Computed values

| formula | symmetry | method | result |
|---|---|---|---|
| tetragonal intermetallic Mg5Au4Al4 | I4/m | r²SCAN | unscreened Drude plasma energy 5.77 eV; lowest principal unscreened plasma frequency 5.23 eV; lowest plasmon energy 11.98 eV; plasmonic FOM (−Re ε/Im ε) at 633 nm 1.0; percentage of solar radiation absorbed by an opaque slab 21 %; luminous transmittance T_lum for a 10 nm thin film 20 % |
| orthorhombic calcium nickel germanide Ca2Ni2Ge | Fdd2 | r²SCAN | unscreened Drude plasma energy 2.15 eV; lowest principal unscreened plasma frequency 1.33 eV; lowest plasmon energy 12.94 eV; plasmonic FOM (−Re ε/Im ε) at 633 nm 0.22; percentage of solar radiation absorbed by an opaque slab 44 %; luminous transmittance T_lum for a 10 nm thin film 36 % |
| Y2Ag3Al5 | Ibam | r²SCAN | unscreened Drude plasma energy 4.20 eV; lowest principal unscreened plasma frequency 4.02 eV; lowest plasmon energy 12.94 eV; percentage of solar radiation absorbed by an opaque slab 40 %; luminous transmittance T_lum for a 10 nm thin film 29 %; width of the hyperbolic frequency range 0.00 eV |
| rhombohedral intermetallic Sc4AgGa2Al | R-3m | r²SCAN | unscreened Drude plasma energy 3.11 eV; lowest principal unscreened plasma frequency 3.02 eV; lowest plasmon energy 13.51 eV; percentage of solar radiation absorbed by an opaque slab 47 %; luminous transmittance T_lum for a 10 nm thin film 24 %; width of the hyperbolic frequency range 0.00 eV |
| ScNiAl3 | Pnma | r²SCAN | unscreened Drude plasma energy 3.56 eV; lowest principal unscreened plasma frequency 2.24 eV; lowest plasmon energy 15.74 eV; percentage of solar radiation absorbed by an opaque slab 42 %; luminous transmittance T_lum for a 10 nm thin film 25 %; width of the hyperbolic frequency range 0.00 eV |
| RuRhAl2 | Fm-3m | r²SCAN | unscreened Drude plasma energy 6.45 eV; percentage of solar radiation absorbed by an opaque slab 43 %; luminous transmittance T_lum for a 10 nm thin film 40 %; mean interband ε″ (800–2500 nm) 8.6 |
| tetragonal intermetallic SrAu2Al2 | P4/nmm | r²SCAN | unscreened Drude plasma energy 4.98 eV; lowest principal unscreened plasma frequency 3.35 eV; lowest plasmon energy 8.48 eV; plasmonic FOM (−Re ε/Im ε) at 633 nm 0.73; percentage of solar radiation absorbed by an opaque slab 29 %; luminous transmittance T_lum for a 10 nm thin film 29 % |
| cubic cobalt aluminum silicide CoAlSi | F-43m | r²SCAN | unscreened Drude plasma energy 6.81 eV; lowest plasmon energy 2.89 eV; spectral width of the transmission window above the plasmon 0.00 eV; plasmonic FOM (−Re ε/Im ε) at 633 nm 0.77; percentage of solar radiation absorbed by an opaque slab 34 %; luminous transmittance T_lum for a 10 nm thin film 38 % |
| rhombohedral barium strontium zinc germanide BaSr2Zn2Ge2 | R-3m | r²SCAN+rVV10 | unscreened Drude plasma energy 1.75 eV; lowest principal unscreened plasma frequency 1.51 eV; lowest plasmon energy 10.63 eV; percentage of solar radiation absorbed by an opaque slab 56 %; luminous transmittance T_lum for a 10 nm thin film 30 %; width of the hyperbolic frequency range 0.00 eV |
| Zr3IrCu2Al3 | P-62m | r²SCAN | unscreened Drude plasma energy 2.92 eV; lowest principal unscreened plasma frequency 2.52 eV; lowest plasmon energy 16.32 eV; plasmonic FOM (−Re ε/Im ε) at 633 nm 0.00; percentage of solar radiation absorbed by an opaque slab 46 %; luminous transmittance T_lum for a 10 nm thin film 26 % |
| monoclinic intermetallic Ca4RhCu | C2/c | r²SCAN | unscreened Drude plasma energy 2.79 eV; lowest principal unscreened plasma frequency 2.59 eV; lowest plasmon energy 9.73 eV; plasmonic FOM (−Re ε/Im ε) at 633 nm 0.73; percentage of solar radiation absorbed by an opaque slab 38 %; luminous transmittance T_lum for a 10 nm thin film 45 % |
| orthorhombic calcium palladium antimonide Ca3Pd2Sb3 | Cmcm | r²SCAN | unscreened Drude plasma energy 2.70 eV; lowest principal unscreened plasma frequency 2.13 eV; lowest plasmon energy 13.26 eV; percentage of solar radiation absorbed by an opaque slab 58 %; luminous transmittance T_lum for a 10 nm thin film 31 %; width of the hyperbolic frequency range 0.00 eV |
| tetragonal chromium silicide Cr3Si4 | I4/mmm | r²SCAN | unscreened Drude plasma energy 2.33 eV; lowest principal unscreened plasma frequency 1.71 eV; percentage of solar radiation absorbed by an opaque slab 51 %; luminous transmittance T_lum for a 10 nm thin film 28 %; mean interband ε″ (800–2500 nm) 24 |
| orthorhombic intermetallic Ag5ZnGa2 | Immm | r²SCAN | unscreened Drude plasma energy 6.95 eV; lowest principal unscreened plasma frequency 5.90 eV; lowest plasmon energy 9.46 eV; plasmonic FOM (−Re ε/Im ε) at 633 nm 1.1; percentage of solar radiation absorbed by an opaque slab 20 %; luminous transmittance T_lum for a 10 nm thin film 22 % |
| orthorhombic magnesium rhodium germanide Mg2Rh5Ge | Pbam | r²SCAN | unscreened Drude plasma energy 2.82 eV; lowest principal unscreened plasma frequency 2.75 eV; lowest plasmon energy 19.48 eV; plasmonic FOM (−Re ε/Im ε) at 633 nm 0.33; percentage of solar radiation absorbed by an opaque slab 32 %; luminous transmittance T_lum for a 10 nm thin film 21 % |
| cubic thulium nickel silicide Tm3Ni6Si2 | Im-3m | r²SCAN | unscreened Drude plasma energy 1.59 eV; lowest plasmon energy 15.94 eV; plasmonic FOM (−Re ε/Im ε) at 633 nm 0.44; percentage of solar radiation absorbed by an opaque slab 40 %; luminous transmittance T_lum for a 10 nm thin film 20 %; mean interband ε″ (800–2500 nm) 43 |
| tetragonal intermetallic SrCoSn3 | I4mm | r²SCAN | unscreened Drude plasma energy 3.35 eV; lowest principal unscreened plasma frequency 3.09 eV; lowest plasmon energy 13.54 eV; plasmonic FOM (−Re ε/Im ε) at 633 nm 0.26; percentage of solar radiation absorbed by an opaque slab 42 %; luminous transmittance T_lum for a 10 nm thin film 27 % |
| monoclinic Ag6SeF5 | C2/m | r²SCAN | unscreened Drude plasma energy 1.84 eV; lowest principal unscreened plasma frequency 0.83 eV; lowest plasmon energy 1.03 eV; spectral width of the transmission window above the plasmon 0.15 eV; percentage of solar radiation absorbed by an opaque slab 78 %; luminous transmittance T_lum for a 10 nm thin film 75 % |
| Hf2MoB2 | Immm | r²SCAN | unscreened Drude plasma energy 5.03 eV; lowest principal unscreened plasma frequency 4.80 eV; lowest plasmon energy 21.36 eV; plasmonic FOM (−Re ε/Im ε) at 633 nm 0.05; percentage of solar radiation absorbed by an opaque slab 39 %; luminous transmittance T_lum for a 10 nm thin film 23 % |
| rhombohedral AgSb6Te10 | R-3m | r²SCAN+rVV10 | unscreened Drude plasma energy 1.51 eV; lowest principal unscreened plasma frequency 0.83 eV; lowest plasmon energy 16.35 eV; percentage of solar radiation absorbed by an opaque slab 37 %; luminous transmittance T_lum for a 10 nm thin film 9 %; width of the hyperbolic frequency range 0.00 eV |
| BaZr4Se8 | R-3m | r²SCAN+rVV10 | unscreened Drude plasma energy 2.68 eV; lowest principal unscreened plasma frequency 0.68 eV; lowest plasmon energy 1.18 eV; spectral width of the transmission window above the plasmon 0.48 eV; percentage of solar radiation absorbed by an opaque slab 68 %; luminous transmittance T_lum for a 10 nm thin film 50 % |
| monoclinic intermetallic ScAg2Au8 | C2/m | r²SCAN | unscreened Drude plasma energy 4.85 eV; lowest principal unscreened plasma frequency 4.53 eV; plasmonic FOM (−Re ε/Im ε) at 633 nm 0.84; percentage of solar radiation absorbed by an opaque slab 32 %; luminous transmittance T_lum for a 10 nm thin film 30 %; width of the hyperbolic frequency range 0.00 eV |
| tetragonal intermetallic Fe3Pt | I4/mmm | r²SCAN | unscreened Drude plasma energy 6.29 eV; lowest principal unscreened plasma frequency 6.19 eV; plasmonic FOM (−Re ε/Im ε) at 633 nm 0.30; percentage of solar radiation absorbed by an opaque slab 34 %; luminous transmittance T_lum for a 10 nm thin film 21 %; width of the hyperbolic frequency range 0.00 eV |
| ScPtGaGe | Amm2 | r²SCAN | unscreened Drude plasma energy 3.75 eV; lowest principal unscreened plasma frequency 3.39 eV; lowest plasmon energy 16.31 eV; percentage of solar radiation absorbed by an opaque slab 45 %; luminous transmittance T_lum for a 10 nm thin film 22 %; width of the hyperbolic frequency range 0.00 eV |
| CaAu2Ga2 | P4/nmm | r²SCAN | unscreened Drude plasma energy 5.46 eV; lowest principal unscreened plasma frequency 3.24 eV; lowest plasmon energy 11.23 eV; plasmonic FOM (−Re ε/Im ε) at 633 nm 0.75; percentage of solar radiation absorbed by an opaque slab 28 %; luminous transmittance T_lum for a 10 nm thin film 27 % |
| cubic intermetallic Zr6AuIn | Pm-3 | r²SCAN | unscreened Drude plasma energy 3.17 eV; lowest plasmon energy 15.65 eV; plasmonic FOM (−Re ε/Im ε) at 633 nm 0.79; percentage of solar radiation absorbed by an opaque slab 33 %; luminous transmittance T_lum for a 10 nm thin film 23 %; mean interband ε″ (800–2500 nm) 58 |
| orthorhombic intermetallic LaPtCuIn5 | Imm2 | r²SCAN | unscreened Drude plasma energy 4.12 eV; lowest principal unscreened plasma frequency 3.59 eV; lowest plasmon energy 12.12 eV; plasmonic FOM (−Re ε/Im ε) at 633 nm 0.26; percentage of solar radiation absorbed by an opaque slab 35 %; luminous transmittance T_lum for a 10 nm thin film 17 % |
| Ca3NiIn3Si2 | P-62m | r²SCAN | unscreened Drude plasma energy 3.18 eV; lowest principal unscreened plasma frequency 3.11 eV; lowest plasmon energy 12.95 eV; percentage of solar radiation absorbed by an opaque slab 46 %; luminous transmittance T_lum for a 10 nm thin film 20 %; width of the hyperbolic frequency range 0.00 eV |
| rhombohedral intermetallic Ca4ZnIn2 | R-3m | r²SCAN | unscreened Drude plasma energy 2.61 eV; lowest principal unscreened plasma frequency 2.42 eV; lowest plasmon energy 10.22 eV; plasmonic FOM (−Re ε/Im ε) at 633 nm 0.07; percentage of solar radiation absorbed by an opaque slab 43 %; luminous transmittance T_lum for a 10 nm thin film 34 % |
| orthorhombic Ba3Sb2F | Cmcm | r²SCAN+rVV10 | unscreened Drude plasma energy 2.33 eV; lowest principal unscreened plasma frequency 0.07 eV; lowest plasmon energy 8.18 eV; percentage of solar radiation absorbed by an opaque slab 70 %; luminous transmittance T_lum for a 10 nm thin film 54 %; width of the hyperbolic frequency range 0.44 eV |
| cubic yttrium copper oxide YCu3O4 | Pm-3n | r²SCAN+U | unscreened Drude plasma energy 2.03 eV; lowest plasmon energy 1.32 eV; spectral width of the transmission window above the plasmon 1.22 eV; percentage of solar radiation absorbed by an opaque slab 74 %; luminous transmittance T_lum for a 10 nm thin film 92 %; mean interband ε″ (800–2500 nm) 3.3 |
| tetragonal intermetallic La2Ga2Al5 | P4/mmm | r²SCAN | unscreened Drude plasma energy 3.97 eV; lowest principal unscreened plasma frequency 3.24 eV; lowest plasmon energy 13.85 eV; percentage of solar radiation absorbed by an opaque slab 36 %; luminous transmittance T_lum for a 10 nm thin film 10 %; width of the hyperbolic frequency range 0.00 eV |